Calculated properties

CdGeAs₄P₂ (P6̄m2), P = 12 GPa; PBEsol; change in volume: -10.62 %
Mg₄SSeTe₂ (P4̄2m), +0.5% biaxial strain parallel to (001); SCAN; volume: 28.6 Å³/atom
PdNiGeSi (Pm), P = 9 GPa; WC; density of states within about 0.4 eV of the Fermi level: 0.269 states/eV per atom
CrVBi₂ (P3̄m1), +1.6% biaxial (0001) strain at constant perpendicular cell length; SevenNet-0 (machine-learned potential) (remark: doubtful: it relaxed to a cell whose proportions differ from the given one's by over 8%); energy relative to the unstrained cell: 4.508 meV/atom; mean in-plane stress, positive in tension: 1.913 GPa
PbZnSTe (P4/mmm), P = 1.5 GPa; PET-MAD-S 1.6 (machine-learned potential); volume: 25.2 Å³/atom
Zr2Cr2WRe (C2/m); PBEsol; density of states within about 0.2 eV of the Fermi level: 0.593 states/eV per atom; shear modulus (Hill average): 76.73 GPa; Young's modulus (Hill average): 206.4 GPa
3C-silicon carbide (F4̄3m); GLLB-SC; hole mass (harmonic mean over directions): 0.482 m_e; vs experiment: hole mass = 0.45 m_e (3C)
Ga₈SnGeO₁₆ (P1̄), -3% biaxial strain parallel to (010); PBEsol; volume: 11.0 Å³/atom
ordered AlAs₀.₅Sb₀.₅ (P4̄m2), under uniaxial strain of -1% in the [100] direction; HSE06; calculated band gap: 1.36 eV
Au3In2Ag (C2/m); WC; density of states within about 0.2 eV of the Fermi level: 0.284 states/eV per atom
Ge₉Si₅ (R3m), -0.8% biaxial strain parallel to (0001); MACE-MPA-0 (machine-learned potential); volume: 21.9 Å³/atom
HfPtSe₄ (P3̄m1); PBE; calculated band gap: 0.00 eV
RuCoNiSi₆ (Imm2); MACE-MPA-0 (machine-learned potential); energy of formation: -0.40 eV/atom
In₂AlPSb₂ (C2/m), P = 6 GPa; PET-MAD-S 1.6 (machine-learned potential); volume: 22.9 Å³/atom
ordered SnS₀.₅Se₀.₅ (P4/mmm); revPBE; calculated band gap: 0.00 eV
zinc-blende gallium phosphide, shear strain of +3% between the [110] and [001] directions; LDA (remark: doubtful); mean electron mass: 0.19 m_e; vs experiment: GaP (F-43m): electron mass = 0.25 m_e (n-type, cyclotron mass, B along [100], pulsed-field cyclotron resonance)
ordered NbAs₀.₂₅P₀.₇₅ (C2), +0.8% biaxial strain parallel to (001); r2SCAN; lattice constant a: 4.801 Å; lattice constant b: 11.61 Å; lattice constant c: 4.747 Å; density: 6.772 g/cm³; mean distance to the nearest neighbour: 2.549 Å; shortest distance from Nb to its first shell of neighbours: 2.539 Å
FeB-type titanium monosilicide, under uniaxial strain of +1.6% in the [001] direction; vdW-DF-C09; calculated band gap: 0.00 eV; vs experiment: unstrained TiSi (Pnma): band gap = 0 eV (metallic, no gap)
Mg₂GeSnN₄ (Pc), -1% biaxial strain parallel to (001); PBE+D3(BJ); mean electron mass: 0.20 m_e
MoSi₃C₄ (P3m1); MACE-MPA-0 (machine-learned potential); lowest optical phonon at the zone centre (negative if imaginary): 96.31 cm⁻¹
ordered Si₀.₅Ge₂.₅N₄ (Cc); PBEsol; volume: 12.1 Å³/atom
MgCdPI (P3m1); PET-OMAD-S+D3(BJ) (machine-learned potential); shear modulus (Hill average): 9.15 GPa; Young's modulus (Hill average): 24.99 GPa; elastic constant C11: 74.26 GPa; elastic constant C12: 40.52 GPa; elastic constant C13: 10.33 GPa; elastic constant C33: 38.61 GPa
ordered CuGa₀.₅Al₁.₅ (Pmmm); PET-OMat-S (machine-learned potential); lowest optical phonon at the zone centre (negative if imaginary): -52.76 cm⁻¹
TiC (titanium carbide) (Fm3̄m), fixed VC cell; LDA (remark: without LO-TO splitting); top optical phonon: 678 cm-1
Ti₃VO₆ (R3); CHGNet 0.3.0 (machine-learned potential); volume: 10.7 Å³/atom
MgGaAlSe₄ (I4̄); PBEsol; lowest optical phonon at the zone centre (negative if imaginary): 77.00 cm⁻¹; mean electronic relative permittivity: 6.223; long-wavelength refractive index (mean over directions): 2.495; birefringence (extraordinary less ordinary index): 0.059
YInGa₂O₆ (Cm), under uniaxial strain of +2.4% in the [100] direction; PET-OMAD-S (machine-learned potential); volume: 12.4 Å³/atom
Zn₃SSeTe (P3m1); PBE+D3(BJ); mean electron mass: 0.11 m_e
ZrSi₃C₄ (R3m); LDA (remark: doubtful: it includes the strain energy of another functional's geometry); energy of formation: -0.09 eV/atom
H₄MgZnO₄ (C2/m); SevenNet-l3i5+D3(BJ) (machine-learned potential); volume: 8.0 Å³/atom
ZnGeN₂ (zinc germanium nitride) (P6̄m2), fixed ZnSiN₂ cell; vdW-DF-cx; density of states within about 0.2 eV of the Fermi level: 0.277 states/eV per atom; mean Fermi velocity: 4.344 10⁵ m/s
ordered Al₀.₅Ga₀.₅N (P4/mmm); PBE+D3(BJ) (remark: without LO-TO splitting); top optical phonon: 649 cm-1